α-quartz SiO2(0001) with 9.7 geminal silanols per nm², etch step (*O)2SiF2 + HF(g) + NH3(g) → (*O)SiF3 + *OH + NH3(g) (HF breaking the Si-O back bond, with NH3 as the proton's relay), 1.44 nm² cell; RPBE//r2SCAN+rVV10 (remark: r2SCAN+rVV10 missed its lab check on barriers; a barrierless path may exist; a better way to the gas may need less; a higher saddle may lie on the way; the saddle covers only a later part of the step); effective barrier including desorption, defined as the largest rise from any state to a later state 1.71 eV
3C-silicon carbide (F-43m), I substitutional on C (IC), charge +1, defect conc. 1E20 cm-3, w/o free-carrier scattering; PBEsol (partly with r2SCAN force constants) + T-matrix and Boltzmann transport (remark: the same calculation in r2SCAN missed its lab check on dopants that give free carriers; the defect's scattering is probably a little low; from a small supercell, whose images affect the defect strongly); mean inverse phonon lifetime at 2 THz from defect-induced force-constant changes alone 0.15 ns⁻¹; mean inverse phonon lifetime at 3 THz from defect-induced force-constant changes alone 1.1 ns⁻¹; mean inverse phonon lifetime at 4 THz from defect-induced force-constant changes alone 6.9 ns⁻¹; mean inverse phonon lifetime at 6 THz from defect-induced force-constant changes alone 210 ns⁻¹; mean inverse phonon lifetime at 8 THz from defect-induced force-constant changes alone 120 ns⁻¹; mean inverse phonon lifetime at 12 THz from defect-induced force-constant changes alone 110 ns⁻¹